Q: What does r2SCAN give for Ti3In (I4/mmm)?
A: The 3d-projected electron count per Ti site in the occupied bands is 2.9, the occupied Ti 3d band center relative to the Fermi level is -1.17 eV, the 5s-projected electron count per In site in the occupied bands is 1.2, the occupied In 5s band center relative to the Fermi level is -6.34 eV, the 5p-projected electron count per In site in the occupied bands is 2.8 and the occupied In 5p band center relative to the Fermi level is -2.49 eV.

Q: What does r2SCAN give for ZrNiIr2 (P4/mmm)?
A: The modulus of the nickel nuclear quadrupole coupling e²Qq/h is 6.13 MHz and the Ni NQR frequency ν<sub>NQR</sub> (highest line) is 3.07 MHz.

Q: What does r2SCAN give for Ag6In3Ga2 (P-1)?
A: The resistivity–mean free path product along the worst axis is 20.5 ×10⁻¹⁶ Ω m².

Task: estimate the r2SCAN+rVV10 result for GaYS<sub>3</sub> (Ama2).
Answer: principal EFG component V<sub>zz</sub> at the Y site 2.58 ×10²¹ V/m², EFG asymmetry parameter η at the Y site 0.49, principal EFG component V<sub>zz</sub> at the Ga site 4.50 ×10²¹ V/m², EFG asymmetry parameter η at the Ga site 0.46, modulus of the gallium nuclear quadrupole coupling e²Qq/h 18.6 MHz and Ga NQR frequency ν<sub>NQR</sub> (highest line) 9.63 MHz

Task: estimate the r2SCAN result for Ga<sub>4</sub>Au<sub>2</sub>Y<sub>3</sub> (C2/m).
Answer: 4p-projected electron count per Ga site in the occupied bands 2.4 and occupied Ga 4p band center relative to the Fermi level -2.95 eV

Task: estimate the r2SCAN+rVV10 result for Ba<sub>2</sub>TeS<sub>4</sub> (P2<sub>1</sub>/m).
Answer: formation enthalpy -1.4 eV atom⁻¹

Q: What does r2SCAN give for OsFr<sub>3</sub>F<sub>7</sub> (P4/mbm)?
A: The 5d-projected electron count per Os site in the occupied bands is 5.4, the occupied Os 5d band center relative to the valence band maximum is -4.06 eV, the 2p-projected electron count per F site in the occupied bands is 5.6 and the occupied F 2p band center relative to the valence band maximum is -5.25 eV.

Q: What does r2SCAN give for Rh<sub>5</sub>BaP<sub>2</sub> (Immm)?
A: The C<sub>abs</sub>/V of a small sphere in water (400–700 nm) is 15 μm²/μm³ and the C<sub>abs</sub>/V of a small sphere in water (700–1350 nm) is 4.2 μm²/μm³.

Task: estimate the r2SCAN result for In<sub>3</sub>Ba<sub>7</sub>O<sub>2</sub> (Cmmm).
Answer: net magnetization 0.0 μ_B/atom

Q: What does r2SCAN give for VW2Mo (Immm)?
A: The ⟨V<sub>Bader</sub>⟩(V) is 10.4 Å3, the ⟨V<sub>Bader</sub>⟩(W) is 17.1 Å3 and the ⟨V<sub>Bader</sub>⟩(Mo) is 16.0 Å3.

Task: estimate the r2SCAN result for InPd<sub>4</sub>Ba<sub>2</sub>Sb<sub>3</sub> (P-4m2).
Answer: unscreened Drude plasma energy 4.09 eV, lowest of the three principal unscreened plasma energies 2.69 eV, lowest plasmon energy 11.85 eV, −Re(ε)/Im(ε) at a wavelength of 633 nm 0.59, opaque-surface solar absorptance α<sub>sol</sub> 43 % and visible light transmittance of a 10 nm film 53 %

Q: What does r2SCAN give for MnFe (P4/nmm)?
A: The interband ε<sub>2</sub> at 3 eV is 12 and the interband ε<sub>2</sub> at 5 eV is 6.6.

Task: estimate the r2SCAN+U result for VO<sub>4</sub>Se (P2<sub>1</sub>/c).
Answer: ⟨V<sub>Bader</sub>⟩(V) 7.5 Å3, ⟨V<sub>Bader</sub>⟩(Se) 14.2 Å3 and ⟨V<sub>Bader</sub>⟩(O) 13.9 Å3

Task: estimate the r2SCAN result for LaLi<sub>2</sub>NaAs<sub>2</sub> (P-3m1).
Answer: splitting of the top two valence bands 0.10 eV

Q: What does r2SCAN+U give for PaCo<sub>2</sub>O<sub>4</sub> (Imma)?
A: The atomic volume is 11 Å³/atom.

Q: What does r2SCAN+rVV10 give for C<sub>11</sub>H<sub>7</sub>BF<sub>9</sub>N<sub>3</sub> (P2<sub>1</sub>)?
A: The 2p-projected electron count per N site in the occupied bands is 3.2, the occupied N 2p band center relative to the valence band maximum is -5.33 eV, the 2p-projected electron count per F site in the occupied bands is 5.4 and the occupied F 2p band center relative to the valence band maximum is -4.86 eV.

Q: What does r2SCAN+rVV10 give for CH<sub>10</sub>BN<sub>3</sub> (I4<sub>1</sub>/amd)?
A: The m<sub>e</sub>* (DOS) is 6.9 m₀, the N<sub>c</sub> at 300 K is 4.5e+20 cm⁻³, the energy distance from the lowest conduction band to the next is 0.07 eV, the m<sub>h</sub> is 4.4 m₀, the effective hole mass for density of states calculations is 11 m₀ and the 300 K effective density of valence-band states N<sub>V</sub> is 9.4e+20 cm⁻³.

Task: estimate the r2SCAN result for Rb<sub>2</sub>In<sub>2</sub>Te<sub>6</sub>O<sub>16</sub> (P-1).
Answer: 5s-projected electron count per Te site in the occupied bands 1.3, occupied Te 5s band center relative to the valence band maximum -7.99 eV, 5p-projected electron count per Te site in the occupied bands 1.9, occupied Te 5p band center relative to the valence band maximum -3.98 eV, 2p-projected electron count per O site in the occupied bands 5.0 and occupied O 2p band center relative to the valence band maximum -2.33 eV

Task: estimate the r2SCAN result for Al<sub>5</sub>Ag<sub>4</sub>Ca<sub>2</sub> (Fmmm) (remark: metallic, and in good metals electrons carry most of the heat).
Answer: bulk modulus divided by modulus of rigidity 1.92, longitudinal sound velocity 4.99 km s⁻¹, v<sub>t</sub> 2.77 km s⁻¹, average sound velocity 3.08 km s⁻¹, Debye temperature 336 K and minimum lattice contribution to the thermal conductivity 0.79 W m⁻¹ K⁻¹

Q: What does r2SCAN give for Ru<sub>2</sub>Ac<sub>3</sub>O<sub>10</sub> (C2/m)?
A: The ⟨V<sub>Bader</sub>⟩(Ac) is 20.6 Å3, the ⟨V<sub>Bader</sub>⟩(Ru) is 9.4 Å3 and the ⟨V<sub>Bader</sub>⟩(O) is 13.0 Å3.

Q: What does r2SCAN give for SrCaCu3 (Cmcm)?
A: The CIE 1976 lightness is 81, the a* coordinate in CIELAB color space is -1, the b* is 8 and the chroma in the CIE L*a*b* colour space is 8.

Q: What does r2SCAN give for Al<sub>2</sub>ZnTi<sub>5</sub> (I4/mmm)?
A: The stiffness matrix element C<sub>11</sub> is 169 GPa, the stiffness matrix element C<sub>12</sub> is 58.7 GPa, the stiffness matrix element C<sub>13</sub> is 75.7 GPa, the stiffness matrix element C<sub>33</sub> is 92.4 GPa, the stiffness matrix element C<sub>44</sub> is 96.0 GPa and the stiffness matrix element C<sub>66</sub> is 78.5 GPa.

Q: What does r2SCAN give for GaPd<sub>4</sub>La<sub>2</sub>P<sub>3</sub> (P-4m2)?
A: The resistivity–mean free path product along the worst axis is 26.0 ×10⁻¹⁶ Ω m².

Q: What does r2SCAN+rVV10 give for C<sub>10</sub>H<sub>10</sub>ClNO (P2<sub>1</sub>)?
A: The formation energy relative to the convex hull is 203 meV/atom, the cohesive energy is 4.93 eV atom⁻¹ and the crystallographic density D<sub>x</sub> is 1.46 g/cc.